Formula  Symmetry  Functional  Result
CaAgBi2  P4/mmm  r²SCAN+rVV10  mean Bader basin volume (Ca) 14.3 Å³; mean Bader basin volume (Ag) 24.1 Å³; mean Bader basin volume (Bi) 33.7 Å³
Zn₈TiMg₃  P3m1, no. 156  DFT-r2SCAN  mean Bader basin volume (Mg) 6.5 Å³; mean Bader basin volume (Ti) 13.9 Å³; mean Bader basin volume (Zn) 19.4 Å³